First-principles data

AgVF6 [C2/m], (100) surface, 11.8 Å film | DFT-PBEsol | surface energy γ: 0.09 J m-2